DFT results

With r2SCAN ΔSCF, we obtain for the Sb_Y defect in bixbyite Y2O3 (charge -2, on the Y site with 6 O at 2.25 to 2.33 Å, atom: Sb with 3 O at 2.11 to 2.54 Å, part of the defect) (remark: such values missed their lab check, which had only other elements) a Sb 3d XPS chemical shift vs. Sb on the Y site (q = +2) of -3.50 eV, an initial-state Sb 3d binding-energy shift with respect to the Sb_Y defect with charge +2 of -3.23 eV and a final-state contribution to the Sb 3d core-level shift relative to Sb on the Y site in charge state +2 of -0.27 eV. Calculations on B on Si's site next to N on Si's site in diamond cubic Si (Fd-3m) (charge -1, spin 1/2, about C3v symmetry, nucleus: Si with 1 B at 2.01 Å and 3 Si at 2.36 to 2.38 Å, 2.01 Å from the atom with the most spin, mean of 3 alike) with r2SCAN on HSE06 geometries (remark: sensitive to the k-mesh) yield a ∫(ρ↑ − ρ↓) dV over the atom's Voronoi cell of 0.010 electrons. Calculations on an O atom (bonded to 1 In and 2 Ga; 2.84 Å from the defect) at an O vacancy holding one H (charge -1; as H on metal; the missing O was bonded to 1 In, 1 Ga and 1 Zn; nearest metals In at 2.0 Å, Zn at 2.1 Å, Ga at 2.6 Å, Ga at 3.2 Å and Zn at 3.5 Å) in amorphous InGaZnO_x (In/Ga/Zn molar ratio 1/2/1) with r²SCAN (remark: not checked against measurements; a learned potential made the glass; metals trap two of the electrons, and in HSE06 such forms are almost never as stable as charge +1; includes a lasting rearrangement of the glass; without the cell's charged background, about 0.2 eV higher per unit of positive charge; with the core hole its sign may differ) yield an initial-state O 1s core-level binding energy shift relative to the O average in the defect-free film of 0.01 eV and an initial-state O 1s core-level binding energy shift relative to the same atom in the defect-free structure of 0.07 eV. With rev-vdW-DF2, we obtain for the CH2CHCHCHCHCH adsorbate on Cu(111) (remark: this method missed its lab check) an E_f (vs. CH4(g), H2(g)) of 6.89 eV. Calculations on the formation of the RhF2⁺/Cl⁻ ion pair in electron collisions with free RhF2Cl molecules with B2GP-PLYP-D3(BJ)//ωB97X-D3(BJ) (remark: not checked against measurements) yield a minimum energy thermochemically required for the reaction at 0 K of 9.24 eV. With rev-vdW-DF2//r2SCAN+rVV10, we obtain for HNMe2 adsorbed on fluorinated wurtzite ZnO(10-10), with 11.9 F per nm² (coverage 0.75 per nm², intact) (remark: not checked against measurements; the surface is metastable, as it has a lower form; a bond of the surface opens) an adsorbate binding energy E_b (more negative = stronger binding) of -1.50 eV. With DD-PBE0 on HSE06 geometries, we obtain for the Si_i defect in beta-Si3N4 (P6_3/m) (q = -3, S = 1/2, approximately C_3h symmetry) a spin population summed over all N atoms of 0.29 electrons and a spin population summed over all Si atoms of 0.71 electrons. Calculations on the reaction SiCl2CH2CHCH2* → SiClCH2CHCH2* + Cl* on Si-terminated PtSi(011) (axes b < a < c) with harmonic transition-state theory on r2SCAN+rVV10//rev-vdW-DF2 (remark: the same calculation in rev-vdW-DF2 missed its lab check on barriers) yield a decadic logarithm of the forward rate coefficient in s⁻¹ at 200 °C of 12.1, a decadic logarithm of the forward rate coefficient in s⁻¹ at 300 °C of 12.2, a decadic logarithm of the forward rate coefficient in s⁻¹ at 400 °C of 12.3 and a lg(k_rev/s⁻¹) at 300 °C, site-normalised, unit coverages of 6.9. With GGA-PBEsol, we obtain for Sn at the Cu(111)/β-Si3N4(0001) coincidence interface (one solute per 0.50 nm² of interface, lattice-matched at 9:1 surface cells with a 0° twist, mismatch strain of -0.3% and -0.3% taken up by Si3N4) (remark: the same calculation in r2SCAN missed its lab check; an idealized interface, with no sites tried inside the Si3N4; the conductor would break within itself first; the fracture surfaces are metastable; includes a transfer of charge that parted faces wouldn't have) a change in ideal work of separation per segregant atom, Rice-Wang thermodynamic model, segregant on the Si3N4 fracture surface (negative if embrittling) of -0.58 eV. With RPBE on r2SCAN+rVV10 geometries, we obtain for a short-circuited thin-film capacitor of (001)-oriented P4mm KNbO3 contacted by the SrO planes of two SrVO3(001) electrodes (NbO2-terminated film of 17 cation planes, cubic perovskite SrVO3 electrodes coherently strained to the film, sharp interfaces, monodomain) (remark: not checked against measurements; sensitive to the k-mesh; carriers spilled into the film in r2SCAN+rVV10, so barriers and fields reflect a pinned band edge, not the interface) a through-thickness electric field in the film (positive along P, negative against it) of -0.4 MV/cm. With r²SCAN, we obtain for Ge (Fd-3m) substitutionally doped with 1.4×10²¹ cm⁻³ B (3.12 at.%) (periodic array of neutral dopants, at the undoped r2SCAN lattice, conduction band edge taken at L) (remark: not checked against measurements) a change in Fermi level penetration into the valence band caused by the spin–orbit interaction (undoped host, rigid-band model, matched hole concentration) of 0.092 eV. Calculations on the conversion of CH* + O* to OH* + C* on the Rh(211) slab with harmonic transition-state theory on rev-vdW-DF2 (remark: this method missed its lab check on barriers) yield a 200 °C forward rate constant per site at unit coverages, log10(k/s⁻¹) of 2.8, a 300 °C forward rate constant per site at unit coverages, log10(k/s⁻¹) of 4.5, a 400 °C forward rate constant per site at unit coverages, log10(k/s⁻¹) of 5.8 and a lg(k_rev/s⁻¹) at 300 °C, site-normalised, unit coverages of 2.2. With ωB97M-V//ωB97X-D3(BJ), we obtain for the gas-phase ion-pair formation e⁻ + Ir(C5Me5)(cod) → Ir(cod)⁺ + C5Me5⁻ + e⁻ (cod: 1,5-cyclooctadiene) (remark: not checked against measurements) a minimum energy thermochemically required for the reaction at 0 K of 9.77 eV. Calculations on the reaction CHNH2* → NH2* + CH* on Al/Ir-terminated IrAl(110) with optB88-vdW//rev-vdW-DF2 (remark: not checked against measurements) yield a ΔE_r (each adsorbed species calculated separately) of 0.28 eV. Calculations on an O atom (neighbours Zn at 1.98 Å (which has 4 O), In at 2.13 Å (6 O), Ga at 2.18 Å (5 O), In at 2.20 Å (6 O)) in melt-quenched amorphous InGaZnO4 (quench rate 3 K/ps) (pristine, quenched model 1) with r²SCAN (remark: not checked against measurements; a learned potential made the glass) yield an initial-state O 1s core-level binding energy shift relative to the O average in the defect-free film of -0.17 eV. Calculations on the ligand transfer F* + AlCl2(CH3) → Cl* + AlFCl(CH3), which hands Cl to a top Hf atom (originally bonded to 5 F and 1 O) on amorphous HfO2 with 6.7 F/nm² (simulation cell with a 1.19 nm² cross-section parallel to the surface) with transition-state theory on r2SCAN+rVV10 (remark: this method missed its lab check on barriers; a higher saddle may lie on the way; one patch of a glass that a learned potential made; the products lie above the transition state; the surface is metastable, as it has a lower form) yield a log10(k/s⁻¹) from the adsorbed state at 150 °C of 6.5, a log10(k/s⁻¹) from the adsorbed state at 250 °C of 7.7 and a log10(k/s⁻¹) from the adsorbed state at 350 °C of 8.5. With DD-r2SCAN, we obtain for the N_i defect in 3C-SiC (ground-state structure at each charge state q) (remark: not checked against measurements) a lowest principal elastic dipole moment at charge 0 (positive sign: defect expands the lattice) of 9.1 eV, an intermediate eigenvalue of the elastic dipole tensor in charge state 0 (positive for lattice expansion) of 12.5 eV and a highest principal component of the elastic dipole tensor, P_max (charge state 0, positive for expansion of the host) of 28.8 eV. With r2SCAN+rVV10, we obtain for the reaction Si-O + HF → Si-F + H-O of one molecule with one Si-O bond in amorphous SiO2 of ordinary density, built by bond switching (at one 1.61 Å bond picked as typical, with the attacked Si bonded to 4 O, and the leaving O to 2 Si at an angle of 141° to the bond, at the transition state) (remark: the glass is a bond-switching model; the highest of 2 saddles) an imaginary frequency (rest of the glass fixed) of 134 cm-1, a distance between the attacked Si and the leaving O of 1.77 Å, a Si–F_mol distance at the attacked Si of 1.86 Å, a r(F_mol···H_transferred) of 1.37 Å and a leaving O–transferred H separation of 1.06 Å. Calculations on diffusion of Si along the Σ9 (221)[1-10] symmetric tilt grain boundary of fcc Al with GGA-PBEsol (remark: the same calculation in r2SCAN missed its lab check) yield a segregation energy relative to the most stable site in bulk Al (negative = favourable) of -0.20 eV. Calculations on the reaction NH3* + F* → NH2* + HF* on Mo(110) precovered with 10.7 F per nm² (1.12 nm² cell) with rev-vdW-DF2 (remark: this method missed its lab check on clean surfaces' barriers; the layer has a lower arrangement that the search missed; the layer rearranges into a higher form than its reference, and a lower one may exist) yield a ΔΔE_TS (covered − clean, each vs. gas phase) of 0.20 eV. With unimolecular rate theory on CCSD(T)//PBE0-D3(BJ), we obtain for gaseous Al(C2H5)2I (10 Pa in 100 Pa N2) (remark: the same calculation in ωB97M-V missed its lab check on main-group rates) a log₁₀ of the overall single-step unimolecular decomposition rate (s⁻¹) at 100 °C of -7.3, a log₁₀ of the overall single-step unimolecular decomposition rate (s⁻¹) at 200 °C of -3.0, a log₁₀ of the overall single-step unimolecular decomposition rate (s⁻¹) at 300 °C of -0.1, a log₁₀ of the overall single-step unimolecular decomposition rate (s⁻¹) at 400 °C of 1.9 and a temperature at which the overall one-step unimolecular dissociation rate reaches 0.01 s⁻¹ of 230 °C. Calculations on Ca/Zr co-substituted AlN in the layered hexagonal phase, kept flat, with cation-site fractions of 8.33% and 8.33%, respectively (no applied stress, one SQS realization with cell contents Al40Ca4Zr4N48) with r2SCAN+rVV10 (remark: not checked against measurements) yield an energy relative to the wurtzite phase of 194.9 meV per formula unit. With r2SCAN+rVV10, we obtain for an O atom (bonded to C and Ni; one of 2 alike) of gaseous bis(1-dimethylamino-2-propoxo)nickel (Ni(dmap)2) (free gas-phase molecule) an O-C bond distance of 1.39 Å and an O-Ni bond distance of 1.83 Å. Calculations on the gas-phase dissociative electron attachment e⁻ + InMe3(NH3) → InMe2(NH3) + CH3⁻ with CCSD(T)//ωB97X-D3(BJ) (remark: not checked against measurements) yield a minimum energy thermochemically required for the reaction at 0 K of 2.79 eV.